formula; symmetry; case; functional; result
Ca4 Pd3 Zn1; Pmm2; -; HSE06; density of states within about 0.4 eV of the Fermi level 0.386 states/eV per atom
C5 Mo1 Ti4; R-3m; B(C) (site 1 of 3), sublattice concentration 1/20; r2SCAN; density of states within about 0.4 eV of the Fermi level 0.242 states/eV per atom
Mg3RhPt2; P-3m1; Cd substituting for Mg (next to 4 Pt and 4 Rh), 1 in 24; LDA; density of states within about 0.4 eV of the Fermi level 0.249 states/eV per atom
MgPt7Ge2Bi2; Fmmm; -; PBEsol; density of states within about 0.4 eV of the Fermi level 0.546 states/eV per atom
Ge1 Ni5 Pt3 Si3; Pm; O(i)⁰, supercell of 24 atoms; PBEsol+U; density of states within about 0.4 eV of the Fermi level 0.259 states/eV per atom
O4 Pb2 V1; I4/mmm; -; PBEsol; "density of states within about 0.4 eV of the Fermi level 0.283 states/eV per atom; spin polarisation near the Fermi level 77.67 %; largest spin moment on one atom 0.720 μB"
Nb1 O4 V1; Cmcm; -; PBEsol; "density of states within about 0.4 eV of the Fermi level 0.445 states/eV per atom; spin polarisation near the Fermi level 96.46 %; largest spin moment on one atom 1.689 μB"
Al1 C3 Ta2 Zr2; P3m1; V(Al)⁰ (next to 6 Al and 6 Zr), supercell of 48 atoms; HSE06; density of states within about 0.4 eV of the Fermi level 0.347 states/eV per atom